Calculated properties

a Ga vacancy near the interface of pseudomorphic Al0.25Ga0.75N on GaN(0001), 1.0 Å into the GaN from interface 1, the Ga face, (0001), of GaN against Al0.25Ga0.75N, at a site bonded to 4 N / HSE06 (remark: one site in one model; a metastable level; the defect moves or rebonds away from this site; this method missed its lab check; includes rebonding) / defect level above the GaN VBM for a change of charge from +3 to +2 with atoms frozen in the initial-state geometry 2.13 eV / Franck-Condon shift in the final state of the +3 → +2 charge transition 1.20 eV / defect level above the GaN VBM for a change of charge from +2 to +3 with atoms frozen in the initial-state geometry -0.23 eV / Franck-Condon shift in the final state of the +2 → +3 charge transition 1.16 eV / mass-weighted distortion ΔQ (+3/+2) 13.2 amu^½ Å